Calculated properties

Q: What does r2SCAN+rVV10//rev-vdW-DF2 give for Rh(111): cyclo[CH2CH2CHCHCH2CHCHCH]* → cyclo[CH2CHCHCHCH2CHCHCH]* + H* (remark: the same calculation in rev-vdW-DF2 missed its lab check; the slab's lower magnetic state isn't used)?
A: The intrinsic activation energy of the surface step, from the adsorbed reactant is 0.38 eV.

Q: What does RPBE//rev-vdW-DF2 give for loss of the N(CH3)2 ligand from Mo(N(CH3)2)* to the Mo(321) surface, leaving Mo*?
A: The intrinsic activation energy of the surface step, from the adsorbed reactant is 0.43 eV.

Task: estimate the RPBE//rev-vdW-DF2 result for decomposition of surface-bound SiH2OC(CH3)(CHC(CH3)(O)) to adsorbed acetylacetonate and adsorbed SiH2 on iridium (211) (acac: acetylacetonate) (remark: a pose with a barely broken bond is lower; the saddle has no imaginary mode on a rigid slab; the barrier may be too low, as DFT didn't follow the whole path).
Answer: intrinsic activation energy of the surface step, from the adsorbed reactant 0.69 eV

Q: What does rev-vdW-DF2 give for the reaction Ru(tmm)(CO)3* → Ru(CO)3* + tmm* on Ru(0001) precovered with 7.5 NH per nm² (1.59 nm² cell, tmm: trimethylenemethane) (remark: this method missed its lab check on clean surfaces' barriers; the barrier may be too high, as the path starts above the reactants' lowest state; DFT didn't follow the whole path)?
A: The intrinsic activation energy of the surface step, from the adsorbed reactant is 1.67 eV and the saddle-point energy with respect to the gaseous reactant is -0.98 eV.

Task: estimate the rev-vdW-DF2 result for CHCN* → CH* + CN* on N/Ti-terminated TiN(100) (remark: this method missed its lab check).
Answer: intrinsic activation energy of the surface step, from the adsorbed reactant 2.09 eV

Task: estimate the RPBE//rev-vdW-DF2 result for the surface reaction H2O_ads → OH_ads + H_ads on NiSi(010) terminated by both Ni and Si atoms (axis convention b < a < c).
Answer: intrinsic activation energy of the surface step, from the adsorbed reactant 0.19 eV and saddle-point energy with respect to the gaseous reactant 0.05 eV

Q: What does r2SCAN+rVV10//rev-vdW-DF2 give for bond cleavage in Ta(NH2)I* yielding Ta(NH)I* + H* on ε-TaN(10-11) terminated by N atoms (remark: the same calculation in rev-vdW-DF2 missed its lab check)?
A: The intrinsic activation energy of the surface step, from the adsorbed reactant is 0.91 eV.

Task: estimate the r2SCAN+rVV10//rev-vdW-DF2 result for BHN(C(CH3)(NCH3))(CH3)* + H* formation from BH2N(C(CH3)(NCH3))(CH3)* on a (111)-oriented Ni surface (remark: the same calculation in rev-vdW-DF2 missed its lab check).
Answer: intrinsic activation energy of the surface step, from the adsorbed reactant 0.37 eV and saddle-point energy with respect to the gaseous reactant -2.47 eV

Task: estimate the optB88-vdW//rev-vdW-DF2 result for CH2CHCH2O(ads) → CH2CHCHO(ads) + H(ads) on the Cu(111) surface (remark: the same calculation in rev-vdW-DF2 missed its lab check).
Answer: intrinsic activation energy of the surface step, from the adsorbed reactant 0.99 eV

Task: estimate the RPBE//rev-vdW-DF2 result for MoO(NH3)Cl* → MoOCl* + NH3* on the Mo/N-terminated β-Mo2N(001) surface.
Answer: intrinsic activation energy of the surface step, from the adsorbed reactant 0.62 eV

Q: What does r2SCAN+rVV10//rev-vdW-DF2 give for loss of one H atom from adsorbed HN(CH3)2 to the surface, forming CH3NHCH2* and H*, on Si-terminated CoSi2(111) (remark: the same calculation in rev-vdW-DF2 missed its lab check)?
A: The intrinsic activation energy of the surface step, from the adsorbed reactant is 1.16 eV and the saddle-point energy with respect to the gaseous reactant is -0.29 eV.

Task: estimate the RPBE//rev-vdW-DF2 result for the bond-breaking step that turns adsorbed AlBr2Cl into adsorbed AlBr2 plus chlorine adatom on Al/Sc-terminated Al3Sc(111).
Answer: intrinsic activation energy of the surface step, from the adsorbed reactant 0.23 eV and saddle-point energy with respect to the gaseous reactant -0.80 eV

Q: What does optB88-vdW//rev-vdW-DF2 give for the reaction SiHCl3* → SiCl3* + H* on Co(0001) (remark: the same calculation in rev-vdW-DF2 missed its lab check; the path may rise further; it probably has a faster way to split; only an estimate, as no saddle converged; further bonds break past the saddle)?
A: The intrinsic activation energy of the surface step, from the adsorbed reactant is 0.46 eV and the saddle-point energy with respect to the gaseous reactant is -0.08 eV.

Q: What does RPBE//rev-vdW-DF2 give for SiHF2* dissociation to SiHF* + F* on Si-terminated PtSi(011) (cell axes ordered b < a < c)?
A: The intrinsic activation energy of the surface step, from the adsorbed reactant is 0.86 eV.

Task: estimate the r2SCAN+rVV10//rev-vdW-DF2 result for *C2H5 → *CH3 + *CH2 on the Si-terminated (111) facet of C54-TiSi2 (remark: the same calculation in rev-vdW-DF2 missed its lab check).
Answer: intrinsic activation energy of the surface step, from the adsorbed reactant 2.03 eV

Q: What does rev-vdW-DF2 give for cleavage of Al(C2H5)2F* into Al(C2H5)F* and C2H5* on γ-TiAl(110) terminated by Al (remark: this method missed its lab check)?
A: The intrinsic activation energy of the surface step, from the adsorbed reactant is 0.05 eV and the saddle-point energy with respect to the gaseous reactant is -1.54 eV.

Task: estimate the optB88-vdW//rev-vdW-DF2 result for SiH2Br2(ads) → SiH2Br(ads) + Br(ads) on the W(110) surface (remark: the same calculation in rev-vdW-DF2 missed its lab check; it probably has a faster way to split; further bonds break past the saddle).
Answer: intrinsic activation energy of the surface step, from the adsorbed reactant 0.14 eV and saddle-point energy with respect to the gaseous reactant -2.55 eV

Task: estimate the optB88-vdW//rev-vdW-DF2 result for AlH(CH3)2* → Al(CH3)2* + H* on Al-terminated θ-CuAl2(001) with 21.9 Cu/nm² preadsorbed (1.46 nm² cell) (remark: the same calculation in rev-vdW-DF2 missed its lab check on clean surfaces' barriers; the surface itself rearranges; the layer rearranges into a lower form than its reference; it may split as it lands; the layer has a lower arrangement that the search missed; the barrier may be too high, as the path starts above the reactants' lowest state; counts from the reactant's rearranged layer; the layer is metastable; the top lies below the separated reactants or products).
Answer: intrinsic activation energy of the surface step, from the adsorbed reactant 0.52 eV

Task: estimate the RPBE//rev-vdW-DF2 result for the splitting of surface-bound C2H2 into surface-bound CHC and H on the Al/Ni-terminated (110) face of NiAl already carrying 3.2 adsorbed iodine atoms per square nanometer (0.94 nm² cell) (remark: the barrier may be too high, as the path starts above the reactants' lowest state).
Answer: intrinsic activation energy of the surface step, from the adsorbed reactant 1.67 eV, reverse barrier height, Eb,rev, from products at infinite separation on the surface 1.00 eV and ETS(covered) − ETS(clean), both relative to the gas phase 0.02 eV

Q: What does rev-vdW-DF2 give for the reaction SiI3CH3* → SiI2CH3* + I* on Si-terminated tetragonal MoSi2(112) (remark: this method missed its lab check)?
A: The intrinsic activation energy of the surface step, from the adsorbed reactant is 0.31 eV and the saddle-point energy with respect to the gaseous reactant is -0.47 eV.

Task: estimate the optB88-vdW//rev-vdW-DF2 result for the reaction SiH2CH2CHCH2* → CH2CHCH2* + SiH2* on Ni-terminated δ-Ni2Si(100) (axes b < a < c) (remark: the same calculation in rev-vdW-DF2 missed its lab check).
Answer: intrinsic activation energy of the surface step, from the adsorbed reactant 1.13 eV

Q: What does rev-vdW-DF2 give for the reaction SiH3CH3* → SiH2CH3* + H* on Sc/Si-terminated ScSi(010) (axes c < a < b) (remark: this method missed its lab check)?
A: The intrinsic activation energy of the surface step, from the adsorbed reactant is 0.18 eV and the saddle-point energy with respect to the gaseous reactant is -0.91 eV.